Compound & Symmetry & Theory & Result \\
\hline
monoclinic C$_6$H$_4$Ag$_2$AsNO$_6$ & P2$_1$, No. 4 & r²SCAN+rVV10 shifted to the HSE06 gap & refractive index at 589 nm (perpendicular to the bc plane) 1.94; refractive index at 589 nm (along b) 2.04; refractive index at 589 nm (along c) 2.06 \\
monoclinic BaTe$_3$O$_7$ & P2$_1$/c, No. 14 & r²SCAN shifted to the HSE06 gap & refractive index at 589 nm (at 47° from a) 2.06; refractive index at 589 nm (along b) 2.09; refractive index at 589 nm (at 16° from c) 2.17 \\
Nb2Ir2InBi & I-42d & r²SCAN shifted to the HSE06 gap + spin-orbit coupling & refractive index at 589 nm (across c) 6.23; refractive index at 589 nm (along c) 6.32 \\
rhombohedral Bi$_2$Au$_3$K$_2$Fr & R$\bar{3}$m, No. 166 & r²SCAN+rVV10 shifted to the HSE06 gap & refractive index at 589 nm (across c) 4.12; refractive index at 589 nm (along c) 4.49 \\
MnWO3Cl2 & Cmcm & r²SCAN+U shifted to the HSE06 gap & refractive index at 589 nm (along a) 2.05; refractive index at 589 nm (along b) 2.00; refractive index at 589 nm (along c) 2.13 \\
triclinic C$_6$H$_{12}$N$_2$O$_5$S & P$\bar{1}$, No. 2 & r²SCAN+rVV10 shifted to the HSE06 gap & refractive index at 589 nm (at 33° from b) 1.55; refractive index at 589 nm (at 33° from a) 1.76; refractive index at 589 nm (at 5° from c) 1.78 \\
orthorhombic HfFeF$_6$ & Immm, No. 71 & r²SCAN+U shifted to the HSE06 gap & refractive index at 589 nm (along a) 1.45; refractive index at 589 nm (along b) 1.45; refractive index at 589 nm (along c) 1.46 \\
rhombohedral PuCe$_3$K$_3$O$_8$ & R$\bar{3}$m, No. 166 & r²SCAN+U shifted to the HSE06 gap & refractive index at 589 nm (across c) 2.67; refractive index at 589 nm (along c) 1.76 \\
orthorhombic zirconyl fluoride (ZrOF$_2$) & Pnna, No. 52 & r²SCAN shifted to the HSE06 gap & refractive index at 589 nm (along a) 1.51; refractive index at 589 nm (along b) 1.69; refractive index at 589 nm (along c) 1.61 \\
C13H7F4N & Pc & r²SCAN+rVV10 shifted to the HSE06 gap & refractive index at 589 nm (along c) 1.86; refractive index at 589 nm (perpendicular to the bc plane) 2.03; refractive index at 589 nm (along b) 2.12 \\
monoclinic CrRbP$_2$Se$_4$S$_3$ & C2, No. 5 & r²SCAN+rVV10 shifted to the HSE06 gap & refractive index at 589 nm (perpendicular to the ab plane) 2.53; refractive index at 589 nm (along b) 2.65; refractive index at 589 nm (along a) 2.79 \\
CeBi2MnO6 & R3 & r²SCAN+U shifted to the HSE06 gap & refractive index at 589 nm (across c) 2.46; refractive index at 589 nm (along c) 2.44 \\